DFT results

[DFT-r2SCAN] GaCdCuS3 (space group Cm, #8): bulk elastic modulus = 74 GPa